compound & symmetry & theory & result \\
\hline
Ru$_3$As$_2$ & P$\bar{3}$m1, no. 164 & DFT (r2SCAN) & ρ 9.845 g cm⁻³; mean nearest-neighbour distance 2.420 Å; cell parameter a 3.959 Å; lattice constant c 5.630 Å; average of the 7 shortest interatomic distances from the As site 2.488 Å \\
Mg$_5$Se$_2$STe$_2$ & Cm, no. 8 & DFT (r2SCAN) & ρ 3.335 g cm⁻³; mean nearest-neighbour distance 2.573 Å; cell parameter a 22.55 Å; unit-cell edge length b 4.310 Å; lattice constant c 6.026 Å; interaxial angle β in the conventional cell 105.5 degrees \\
K$_2$Mg$_3$SnP$_4$ & C222, no. 21 & DFT (r2SCAN) & ρ 2.534 g cm⁻³; mean nearest-neighbour distance 2.768 Å; cell parameter a 6.060 Å; unit-cell edge length b 14.04 Å; lattice constant c 6.066 Å; average of the 4 shortest interatomic distances from the Sn site 2.550 Å \\
Pb$_7$C$_3$ & Imm2, no. 44 & DFT (r2SCAN) & ρ 9.404 g cm⁻³; mean nearest-neighbour distance 2.489 Å; cell parameter a 3.674 Å; unit-cell edge length b 3.729 Å; lattice constant c 38.31 Å; mean first-shell distance at the Pb site 2.713 Å \\